Computed values

| compound | functional | remark | result |
|---|---|---|---|
| Tl migration along Si¹⁺–O–Si⁴⁺ at the Si(110)/SiO2 interface (model A, crossing 33, Si–O–Si angle 160°) under -5.2% strain | PET-MAD (a learned potential) | - | formation energy relative to the atom in crystalline Si 1.82 eV; energy change in the hop 1.30 eV |
| argon diffusion via Si⁰–Si²⁺–O at the +5.0% strained Si(001)/SiO2 interface (model A, entry 15, d(Si–Si) = 2.34 Å, ∠Si–O–Si = 138°) | HSE06 (VASP, on relaxed structures) | - | formation energy relative to the atom in crystalline Si -1.27 eV; migration barrier 0.439 eV |
| Mo Σ5(210) GB with S inserted into cavity 1 | r²SCAN | - | segregation energy per defect -2.91 eV; boundary energy 0.145 J/m²; excess volume 0.667 Å; specific resistance 1.166 fΩ m² |
| oxygen adsorbed on Au(111) | PET-MAD (a learned potential) | - | O adsorption energy at 1/4 ML -0.774 eV; O adsorption energy from 1/4 to 1/2 ML -0.172 eV; O adsorption energy from 1/2 to 1 ML 1.41 eV; upright O vibration at 1/4 ML 360 cm⁻¹ |
| O2/Re(0001) (strain ε = -4.8%, θO = 3/4 ML) | BEEF-vdW (Quantum ESPRESSO, free layers: 2, layers: 4) | may be unconverged | work function before O2 arrives 6.78 eV |
| B-for-Si substitution at plane 3, site 1 (4-fold coordinated by Si) in a-Hf0.50Si0.50-on-Si contact sample 3 | a tunnelling model on r²SCAN (VASP, relaxed, spin orbit: False) | - | log10 of the contact resistivity in Ω cm² -9.04 |
| reaction of HF with the H2Si unit of an H-terminated Si4O4 ring | CCSD(T) at the basis limit | - | barrier 0.832 eV; reaction energy -0.374 eV |
| S-doped Ru (10-13) GB (substitutional, loose + tight sites) | r²SCAN (CP2K, on a learned potential's structure) | - | specific resistance 0.7315 fΩ m² |
| carbon hopping along O-Si⁴⁺-O at the +4.5%-strained Si(001)/SiO2 interface (model A, around site 31, Si-O-Si bond angles of 161° and 148°) | HSE06 (CP2K, on a learned potential's structure) | - | energy change in the hop -1.20 eV; migration barrier 1.60 eV |
| H-decorated Σ3(111) GB in Ir (interstitial position 2) | PET-MAD (a learned potential) | - | segregation energy per defect -0.265 eV; boundary energy -0.601 J/m²; excess volume 0.523 Å |
| Si diffusion via the O–Si⁴⁺–O path at the -1.0%-strained SiO2/Si(111) interface (model A, hop around site 28, ∠Si–O–Si = 148° and 127°) | HSE06 (VASP, on relaxed structures, test path: True) | - | formation energy relative to the atom in crystalline Si 3.16 eV; migration barrier 1.90 eV |
| O on Rh(111) under +4% strain | PET-MAD (a learned potential) | - | O adsorption energy at 1/4 ML -3.26 eV; O adsorption energy from 1/4 to 1/2 ML -2.66 eV; O adsorption energy from 1/2 to 1 ML -1.87 eV; upright O vibration at 1/4 ML 464 cm⁻¹ |